DFT results

Calculations on a pair of neutral Al and Pb atoms in vacuum (lowest state found, E_int/Vnn, with Vnn the nuclear repulsion energy) with scalar-relativistic r2SCAN (remark: not checked against measurements) yield a screening function (0.6 Å apart) of 0.0349, a screening function (0.7 Å apart) of 0.0246, a screening function (0.8 Å apart) of 0.0176 and a screening function (0.9 Å apart) of 0.0125.
With scalar-relativistic r2SCAN, we obtain for a pair of neutral Be and Mg atoms in vacuum (lowest state found, E_int/Vnn, with Vnn the nuclear repulsion energy) (remark: not checked against measurements) a screening function (2 Å apart) of 0.00331, a screening function (2.2 Å apart) of 0.00149, a screening function (2.4 Å apart) of 0.000166 and a screening function (2.6 Å apart) of -0.000537.
Calculations on a pair of neutral Ne and S atoms in vacuum (lowest state found, E_int/Vnn, with Vnn the nuclear repulsion energy) with scalar-relativistic r2SCAN (remark: not checked against measurements) yield a screening function (0.35 Å apart) of 0.160, a screening function (0.4 Å apart) of 0.133, a screening function (0.45 Å apart) of 0.114, a screening function (0.5 Å apart) of 0.0983, a screening function (0.6 Å apart) of 0.0688 and a screening function (0.7 Å apart) of 0.0456.
Calculations on an isolated pair of neutral Sr and Au atoms (lowest electronic state found, the interaction energy over the bare nuclei's repulsion) with scalar-relativistic r2SCAN (remark: not checked against measurements) yield a screening function (1.4 Å apart) of 0.00136, a screening function (1.5 Å apart) of 0.000936, a screening function (1.6 Å apart) of 0.000637, a screening function (1.8 Å apart) of 0.000258, a screening function (2 Å apart) of 5.2e-05 and a screening function (2.2 Å apart) of -6.52e-05.
Calculations on an isolated pair of neutral H and Ar atoms (lowest electronic state found, the interaction energy over the bare nuclei's repulsion) with scalar-relativistic r2SCAN (remark: not checked against measurements) yield a screening function (2 Å apart) of 0.00238, a screening function (2.2 Å apart) of 0.00132, a screening function (2.4 Å apart) of 0.000674 and a screening function (2.6 Å apart) of 0.000294.
With scalar-relativistic r2SCAN, we obtain for an isolated pair of neutral Kr and Xe atoms (lowest electronic state found, the interaction energy over the bare nuclei's repulsion) (remark: this method missed its lab check on noble gases' repulsion below 80 eV) a screening function (0.3 Å apart) of 0.121, a screening function (0.35 Å apart) of 0.0965, a screening function (0.4 Å apart) of 0.0761, a screening function (0.45 Å apart) of 0.0608, a screening function (0.5 Å apart) of 0.0498 and a screening function (0.6 Å apart) of 0.0348.
Calculations on a pair of neutral Mo and In atoms in vacuum (lowest state found, E_int/Vnn, with Vnn the nuclear repulsion energy) with scalar-relativistic r2SCAN (remark: not checked against measurements) yield a screening function (0.8 Å apart) of 0.0158, a screening function (0.9 Å apart) of 0.0109, a screening function (1 Å apart) of 0.00770, a screening function (1.1 Å apart) of 0.00558, a screening function (1.2 Å apart) of 0.00409 and a screening function (1.3 Å apart) of 0.00300.
With scalar-relativistic r2SCAN, we obtain for an isolated pair of neutral Cl and La atoms (lowest electronic state found, the interaction energy over the bare nuclei's repulsion) (remark: not checked against measurements) a screening function (0.25 Å apart) of 0.176, a screening function (0.3 Å apart) of 0.138, a screening function (0.35 Å apart) of 0.109, a screening function (0.4 Å apart) of 0.0871, a screening function (0.45 Å apart) of 0.0712 and a screening function (0.5 Å apart) of 0.0590.
With scalar-relativistic r2SCAN, we obtain for a pair of neutral Fe and Sr atoms in vacuum (lowest state found, E_int/Vnn, with Vnn the nuclear repulsion energy) (remark: not checked against measurements) a screening function (0.6 Å apart) of 0.0382, a screening function (0.7 Å apart) of 0.0260, a screening function (0.8 Å apart) of 0.0169, a screening function (0.9 Å apart) of 0.0110, a screening function (1 Å apart) of 0.00730 and a screening function (1.1 Å apart) of 0.00491.
With scalar-relativistic r2SCAN, we obtain for a pair of neutral C and Sb atoms in vacuum (lowest state found, E_int/Vnn, with Vnn the nuclear repulsion energy) (remark: not checked against measurements) a screening function (1.8 Å apart) of -0.00139.
With scalar-relativistic r2SCAN, we obtain for a pair of neutral As and Tl atoms in vacuum (lowest state found, E_int/Vnn, with Vnn the nuclear repulsion energy) (remark: not checked against measurements; lacks spin-orbit coupling, which matters here) a screening function (1.1 Å apart) of 0.00398, a screening function (1.2 Å apart) of 0.00274, a screening function (1.3 Å apart) of 0.00189, a screening function (1.4 Å apart) of 0.00130, a screening function (1.5 Å apart) of 0.000881 and a screening function (1.6 Å apart) of 0.000586.
With scalar-relativistic r2SCAN, we obtain for a pair of neutral Al and Sb atoms in vacuum (lowest state found, E_int/Vnn, with Vnn the nuclear repulsion energy) (remark: not checked against measurements; the basis may hold a barely bound electron too tightly) a screening function (0.4 Å apart) of 0.0985.
With scalar-relativistic r2SCAN, we obtain for an isolated pair of neutral Sc and Nb atoms (lowest electronic state found, the interaction energy over the bare nuclei's repulsion) (remark: not checked against measurements) a screening function (2 Å apart) of -0.000272.
With scalar-relativistic r2SCAN, we obtain for an isolated pair of neutral Br and Ta atoms (lowest electronic state found, the interaction energy over the bare nuclei's repulsion) (remark: not checked against measurements) a screening function (0.8 Å apart) of 0.0113, a screening function (0.9 Å apart) of 0.00786 and a screening function (1 Å apart) of 0.00552.
With scalar-relativistic r2SCAN, we obtain for a pair of neutral Mo and Pt atoms in vacuum (lowest state found, E_int/Vnn, with Vnn the nuclear repulsion energy) (remark: not checked against measurements) a screening function (0.8 Å apart) of 0.0116, a screening function (0.9 Å apart) of 0.00774 and a screening function (1 Å apart) of 0.00518.
Calculations on an isolated pair of neutral Nb and Te atoms (lowest electronic state found, the interaction energy over the bare nuclei's repulsion) with scalar-relativistic r2SCAN (remark: not checked against measurements) yield a screening function (1.4 Å apart) of 0.00241, a screening function (1.5 Å apart) of 0.00170, a screening function (1.6 Å apart) of 0.00115, a screening function (1.8 Å apart) of 0.000420, a screening function (2 Å apart) of 1.2e-05 and a screening function (2.2 Å apart) of -0.000200.
Calculations on a pair of neutral Al and Ge atoms in vacuum (lowest state found, E_int/Vnn, with Vnn the nuclear repulsion energy) with scalar-relativistic r2SCAN (remark: not checked against measurements) yield a screening function (0.5 Å apart) of 0.0691, a screening function (0.6 Å apart) of 0.0486, a screening function (0.7 Å apart) of 0.0328, a screening function (0.8 Å apart) of 0.0221, a screening function (0.9 Å apart) of 0.0153 and a screening function (1 Å apart) of 0.0109.
Calculations on an isolated pair of neutral Ar and Ru atoms (lowest electronic state found, the interaction energy over the bare nuclei's repulsion) with scalar-relativistic r2SCAN (remark: not checked against measurements) yield a screening function (2 Å apart) of 0.000346, a screening function (2.2 Å apart) of 0.000213, a screening function (2.4 Å apart) of 0.000109, a screening function (2.6 Å apart) of 5.6e-05, a screening function (2.8 Å apart) of 2.84e-05 and a screening function (3 Å apart) of 1.32e-05.
Calculations on a pair of neutral Ga and Sr atoms in vacuum (lowest state found, E_int/Vnn, with Vnn the nuclear repulsion energy) with scalar-relativistic r2SCAN (remark: not checked against measurements) yield a screening function (1.2 Å apart) of 0.00439, a screening function (1.3 Å apart) of 0.00323, a screening function (1.4 Å apart) of 0.00239, a screening function (1.5 Å apart) of 0.00178, a screening function (1.6 Å apart) of 0.00133 and a screening function (1.8 Å apart) of 0.000748.
With scalar-relativistic r2SCAN, we obtain for a pair of neutral Ru and Sn atoms in vacuum (lowest state found, E_int/Vnn, with Vnn the nuclear repulsion energy) (remark: not checked against measurements) a screening function (1.4 Å apart) of 0.00192, a screening function (1.5 Å apart) of 0.00130, a screening function (1.6 Å apart) of 0.000858, a screening function (1.8 Å apart) of 0.000269, a screening function (2 Å apart) of -2.91e-05 and a screening function (2.2 Å apart) of -0.000166.
With scalar-relativistic r2SCAN, we obtain for a pair of neutral Si and Xe atoms in vacuum (lowest state found, E_int/Vnn, with Vnn the nuclear repulsion energy) (remark: not checked against measurements) a screening function (2 Å apart) of 0.000651, a screening function (2.2 Å apart) of 0.000291, a screening function (2.4 Å apart) of 0.000103, a screening function (2.6 Å apart) of 1.07e-05 and a screening function (2.8 Å apart) of -3.06e-05.
With scalar-relativistic r2SCAN, we obtain for a pair of neutral S and Ag atoms in vacuum (lowest state found, E_int/Vnn, with Vnn the nuclear repulsion energy) (remark: not checked against measurements) a screening function (1.2 Å apart) of 0.00460, a screening function (1.3 Å apart) of 0.00313, a screening function (1.4 Å apart) of 0.00206, a screening function (1.5 Å apart) of 0.00128, a screening function (1.6 Å apart) of 0.000709 and a screening function (1.8 Å apart) of -7.52e-07.
With scalar-relativistic r2SCAN, we obtain for a pair of neutral Zn and Y atoms in vacuum (lowest state found, E_int/Vnn, with Vnn the nuclear repulsion energy) (remark: not checked against measurements) a screening function (2 Å apart) of 0.000296, a screening function (2.2 Å apart) of 0.000120, a screening function (2.4 Å apart) of 2.35e-05, a screening function (2.6 Å apart) of -2.07e-05 and a screening function (2.8 Å apart) of -4.48e-05.
Calculations on an isolated pair of neutral H and As atoms (lowest electronic state found, the interaction energy over the bare nuclei's repulsion) with scalar-relativistic r2SCAN (remark: not checked against measurements) yield a screening function (0.6 Å apart) of 0.0577, a screening function (0.7 Å apart) of 0.0394, a screening function (0.8 Å apart) of 0.0252, a screening function (0.9 Å apart) of 0.0145, a screening function (1 Å apart) of 0.00644 and a screening function (1.1 Å apart) of 0.000599.
With scalar-relativistic r2SCAN, we obtain for an isolated pair of neutral Sn and Xe atoms (lowest electronic state found, the interaction energy over the bare nuclei's repulsion) (remark: not checked against measurements) a screening function (0.8 Å apart) of 0.0159, a screening function (0.9 Å apart) of 0.0115, a screening function (1 Å apart) of 0.00816, a screening function (1.1 Å apart) of 0.00587, a screening function (1.2 Å apart) of 0.00430 and a screening function (1.3 Å apart) of 0.00320.
Calculations on a pair of neutral Mn and Zr atoms in vacuum (lowest state found, E_int/Vnn, with Vnn the nuclear repulsion energy) with scalar-relativistic r2SCAN (remark: not checked against measurements; r2SCAN's free Zr atom has a configuration that isn't the lowest in CCSD(T)) yield a screening function (0.9 Å apart) of 0.0104, a screening function (1 Å apart) of 0.00669, a screening function (1.1 Å apart) of 0.00427, a screening function (1.2 Å apart) of 0.00264, a screening function (1.3 Å apart) of 0.00153 and a screening function (1.4 Å apart) of 0.000808.
Calculations on a pair of neutral B and Co atoms in vacuum (lowest state found, E_int/Vnn, with Vnn the nuclear repulsion energy) with scalar-relativistic r2SCAN (remark: not checked against measurements) yield a screening function (0.35 Å apart) of 0.139, a screening function (0.4 Å apart) of 0.113, a screening function (0.45 Å apart) of 0.0928 and a screening function (0.5 Å apart) of 0.0757.
With scalar-relativistic r2SCAN, we obtain for a pair of neutral Cr and Pt atoms in vacuum (lowest state found, E_int/Vnn, with Vnn the nuclear repulsion energy) (remark: not checked against measurements; lacks spin-orbit coupling, which matters here) a screening function (1 Å apart) of 0.00535, a screening function (1.1 Å apart) of 0.00357, a screening function (1.2 Å apart) of 0.00236, a screening function (1.3 Å apart) of 0.00153, a screening function (1.4 Å apart) of 0.000968 and a screening function (1.5 Å apart) of 0.000564.
Calculations on a pair of neutral Na and Cr atoms in vacuum (lowest state found, E_int/Vnn, with Vnn the nuclear repulsion energy) with scalar-relativistic r2SCAN (remark: not checked against measurements) yield a screening function (1.6 Å apart) of 0.00213, a screening function (1.8 Å apart) of 0.00114, a screening function (2 Å apart) of 0.000541, a screening function (2.2 Å apart) of 0.000143, a screening function (2.4 Å apart) of -0.000125 and a screening function (2.6 Å apart) of -0.000301.
Calculations on an isolated pair of neutral Mn and Ge atoms (lowest electronic state found, the interaction energy over the bare nuclei's repulsion) with scalar-relativistic r2SCAN (remark: not checked against measurements) yield a screening function (0.25 Å apart) of 0.184, a screening function (0.3 Å apart) of 0.143, a screening function (0.35 Å apart) of 0.115, a screening function (0.4 Å apart) of 0.0903, a screening function (0.45 Å apart) of 0.0700 and a screening function (0.5 Å apart) of 0.0552.
Calculations on a pair of neutral Rh and Cs atoms in vacuum (lowest state found, E_int/Vnn, with Vnn the nuclear repulsion energy) with scalar-relativistic r2SCAN (remark: not checked against measurements) yield a screening function (1.4 Å apart) of 0.00164, a screening function (1.5 Å apart) of 0.00107, a screening function (1.6 Å apart) of 0.000670, a screening function (1.8 Å apart) of 0.000196, a screening function (2 Å apart) of -1.74e-05 and a screening function (2.2 Å apart) of -9.32e-05.
Calculations on a pair of neutral Rb and Mo atoms in vacuum (lowest state found, E_int/Vnn, with Vnn the nuclear repulsion energy) with scalar-relativistic r2SCAN (remark: not checked against measurements; the basis may hold a barely bound electron too tightly) yield a screening function (0.35 Å apart) of 0.101.